Simulation summary

Calculations on HfTa2Nb3Ga2 (Pmm2, no. 25) with r2SCAN meta-GGA yield a magnetization M of 0.00 μ_B/atom.
Calculations on Cu3InS4 (I-42m, no. 121) with r2SCAN meta-GGA yield a magnetization M of 0.00 μ_B/atom.
With r2SCAN meta-GGA, we obtain for V5CN4 (P-6m2, no. 187) (remark: the magnetic order is undecided) a magnetization M of 0.06 μ_B/atom.
Calculations on InSnTe2 (R-3m, no. 166) with rev-vdW-DF2 yield a magnetization M of 0.00 μ_B/atom.
With r2SCAN meta-GGA, we obtain for NaLiB2C2 (Pbam) a magnetization M of 0.00 μ_B/atom.
Calculations on Ag2AuSn5P6 (Cm, no. 8) with r2SCAN meta-GGA yield a magnetization M of 0.00 μ_B/atom.
Calculations on CuAu-ordered GaAlAs2 with HSE06 hybrid DFT yield a magnetization M of 0.00 μ_B/atom.
Calculations on RbZnInAs2 (Pnma) with HSE06+D3 yield a magnetization M of 0.00 μ_B/atom.
Calculations on Cs2ZnTiO4 (P21, no. 4) with r2SCAN meta-GGA yield a magnetization M of 0.00 μ_B/atom.
Calculations on Li3TaSb8O16 (C222, no. 21) with r2SCAN+rVV10 yield a magnetization M of 0.00 μ_B/atom.
Calculations on Sc5Ta2C4N3 (R-3m, no. 166) with r2SCAN meta-GGA yield a magnetization M of 0.00 μ_B/atom.
Calculations on NiCoO3 (R-3, no. 148) with r2SCAN+U yield a magnetization M of 0.20 μ_B/atom.